Simulation summary

Task: estimate the ωB97M-V//ωB97X-D3(BJ) result for the gas-phase dissociation Ta(SiH3)F4⁺ (rearranged) → TaF4 + SiH3⁺ (remark: not checked against measurements).
Answer: E$_{diss}$ at 0 K 1.96 eV

Q: What does ωB97M-V//ωB97X-D3(BJ) give for the gas-phase dissociation InMe(NMe2)⁺ → InMe⁺ + NMe2 (remark: not checked against measurements)?
A: The E$_{diss}$ at 0 K is 2.33 eV.

Task: estimate the ωB97M-V//ωB97X-D3(BJ) result for the fragmentation of gaseous ZrH$_2$F⁺ to ZrHF⁺ and a neutral H atom (remark: not checked against measurements).
Answer: E$_{diss}$ at 0 K 2.61 eV

Q: What does ωB97M-V//ωB97X-D3(BJ) give for the IrS⁻ + S dissociation channel of isolated IrS$_2$⁻ (remark: not checked against measurements)?
A: The E$_{diss}$ at 0 K is 5.09 eV.

Task: estimate the ωB97M-V//ωB97X-D3(BJ) result for the gas-phase dissociation EtCHO⁺ → CH3CH2CO⁺ + H (parent molecule: propanal) (remark: not checked against measurements).
Answer: E$_{diss}$ at 0 K 0.65 eV

Task: estimate the ωB97M-V//ωB97X-D3(BJ) result for the gas-phase dissociation GaMe(SH)⁺ → Ga(SH)⁺ + CH3 (remark: not checked against measurements).
Answer: E$_{diss}$ at 0 K 3.42 eV

Q: What does ωB97M-V//ωB97X-D3(BJ) give for the gas-phase dissociation Mg(OH)(OMe)⁺ → Mg(OH) + OCH3⁺ (rearranged) (remark: not checked against measurements)?
A: The E$_{diss}$ at 0 K is 2.02 eV.

Task: estimate the ωB97M-V//ωB97X-D3(BJ) result for the gas-phase dissociation BH(NMe2)⁻ → B(NMe2) + H⁻ (remark: not checked against measurements; the ion is at best metastable).
Answer: E$_{diss}$ at 0 K 2.06 eV

Q: What does ωB97M-V//ωB97X-D3(BJ) give for the gas-phase dissociation TaCl4(OSiMe3)⁺ (in loosely held pieces) → TaCl3(OSiMe3)⁺ + Cl (remark: not checked against measurements)?
A: The E$_{diss}$ at 0 K is 0.83 eV.

Q: What does ωB97M-V//ωB97X-D3(BJ) give for the gas-phase dissociation Zr(CF3)(OMe)3⁻ → Zr(CF3)(OMe)2⁻ (rearranged) + OCH3 (remark: not checked against measurements)?
A: The E$_{diss}$ at 0 K is 2.19 eV.

Q: What does ωB97M-V//ωB97X-D3(BJ) give for the gas-phase dissociation InMe3(OH2)⁻ (in loosely held pieces) → InMe3⁻ + H2O (remark: not checked against measurements)?
A: The E$_{diss}$ at 0 K is 0.34 eV.

Q: What does ωB97M-V//ωB97X-D3(BJ) give for the gas-phase dissociation InMe2(dmp)⁺ → InMe2⁺ + dmp (dmp: 3-dimethylaminopropyl) (remark: not checked against measurements)?
A: The E$_{diss}$ at 0 K is 2.06 eV.

Q: What does ωB97M-V//ωB97X-D3(BJ) give for the gas-phase dissociation AlMe2(NMe3)⁺ → AlMe(NMe3) + CH3⁺ (remark: not checked against measurements)?
A: The E$_{diss}$ at 0 K is 7.46 eV.

Task: estimate the ωB97M-V//ωB97X-D3(BJ) result for the gas-phase dissociation BCl2(OMe)⁺ → BCl2⁺ + OCH3 (remark: not checked against measurements).
Answer: E$_{diss}$ at 0 K 2.10 eV

Task: estimate the ωB97M-V//ωB97X-D3(BJ) result for the gas-phase dissociation Rh(MeCp)2⁺ → Rh(MeCp) + MeCp⁺ (remark: not checked against measurements; a ground state's spin is unsure).
Answer: E$_{diss}$ at 0 K 7.09 eV

Q: What does ωB97M-V//ωB97X-D3(BJ) give for the gas-phase dissociation MgH(NMe2)⁺ → Mg(NMe2) + H⁺ (remark: not checked against measurements)?
A: The E$_{diss}$ at 0 K is 9.27 eV.

Q: What does ωB97M-V//ωB97X-D3(BJ) give for the gas-phase dissociation SiH2(OSiMe3)⁺ → SiH2⁺ + OSiMe3 (remark: not checked against measurements)?
A: The E$_{diss}$ at 0 K is 6.85 eV.

Task: estimate the ωB97M-V//ωB97X-D3(BJ) result for GaI$_3$⁺ → I⁺ + GaI$_2$ in the gas phase (remark: not checked against measurements).
Answer: E$_{diss}$ at 0 K 3.66 eV

Task: estimate the ωB97M-V//ωB97X-D3(BJ) result for the fragmentation of gaseous CFBr$_2$⁺ to CBr$_2$⁺ and a neutral F atom (remark: not checked against measurements).
Answer: E$_{diss}$ at 0 K 5.12 eV

Task: estimate the ωB97M-V//ωB97X-D3(BJ) result for the gas-phase dissociation ZrCl3(SMe)⁻ → ZrCl3⁻ + SMe (remark: not checked against measurements; a ground state's spin is unsure).
Answer: E$_{diss}$ at 0 K 3.67 eV

Q: What does ωB97M-V//ωB97X-D3(BJ) give for the gas-phase dissociation IrFCl3⁺ → IrCl3⁺ + F (remark: not checked against measurements; a ground state's spin is unsure)?
A: The E$_{diss}$ at 0 K is 2.61 eV.

Q: What does ωB97M-V//ωB97X-D3(BJ) give for the gas-phase dissociation HfF2(NMe2)⁻ → HfF(NMe2) + F⁻ (remark: not checked against measurements)?
A: The E$_{diss}$ at 0 K is 4.08 eV.

Task: estimate the ωB97M-V//ωB97X-D3(BJ) result for the gas-phase dissociation MnBr(CO)5⁺ → Mn(CO)5 + Br⁺ (remark: not checked against measurements; the double hybrid and the other functionals disagree; a ground state's spin is unsure).
Answer: E$_{diss}$ at 0 K 6.33 eV

Task: estimate the ωB97M-V//ωB97X-D3(BJ) result for the gas-phase dissociation SeH(OtBu)⁺ → SeH + OtBu⁺ (rearranged) (remark: not checked against measurements; the ion is at best metastable).
Answer: E$_{diss}$ at 0 K -0.27 eV

Q: What does ωB97M-V//ωB97X-D3(BJ) give for the gas-phase dissociation SiF(OMe)2⁺ → Si(OMe)2⁺ + F (remark: not checked against measurements)?
A: The E$_{diss}$ at 0 K is 6.19 eV.

Task: estimate the ωB97M-V//ωB97X-D3(BJ) result for the fragmentation [SiBr]⁺ → [Si]⁺ + Br (gas phase) (remark: not checked against measurements).
Answer: E$_{diss}$ at 0 K 4.52 eV

Task: estimate the ωB97M-V//ωB97X-D3(BJ) result for the gas-phase dissociation nBu⁺ (rearranged) → nPr⁺ (rearranged) + CH2 (parent molecule: butyl radical) (remark: not checked against measurements).
Answer: E$_{diss}$ at 0 K 4.34 eV

Task: estimate the ωB97M-V//ωB97X-D3(BJ) result for the gas-phase dissociation AlCl3(PH3)⁺ (in loosely held pieces) → AlCl2(PH3)⁺ + Cl (remark: not checked against measurements; DFT may falsely share the charge between the ion's pieces).
Answer: E$_{diss}$ at 0 K 1.55 eV

Task: estimate the ωB97M-V//ωB97X-D3(BJ) result for the gas-phase dissociation MoO2EtCl⁺ → MoO2Et⁺ + Cl (remark: not checked against measurements).
Answer: E$_{diss}$ at 0 K 2.56 eV

Task: estimate the ωB97M-V//ωB97X-D3(BJ) result for the gas-phase dissociation AlH2Me⁻ → AlH2 + CH3⁻ (remark: not checked against measurements).
Answer: E$_{diss}$ at 0 K 3.58 eV

Task: estimate the ωB97M-V//ωB97X-D3(BJ) result for the dissociation of gaseous SbH$_2$(NCO)⁻ into SbH$_2$ and NCO⁻ (remark: not checked against measurements).
Answer: E$_{diss}$ at 0 K 0.50 eV

Q: What does ωB97M-V//ωB97X-D3(BJ) give for the gas-phase dissociation TiF4(NHMe2)⁺ (in loosely held pieces) → TiF4⁺ + HNMe2 (remark: not checked against measurements)?
A: The E$_{diss}$ at 0 K is 6.52 eV.